Computed values

oxygen at the asymmetric Σ75 (3 -4 0)/(2 -11 10) grain boundary with 52.2° misorientation in body-centered cubic molybdenum, putative ground state, 2.69 solutes/nm² by r2SCAN (remark: not checked against measurements; the solute changed the boundary's structure) => average E_seg per solute atom with respect to the preferred site in bulk Mo, negative if bound -2.73 eV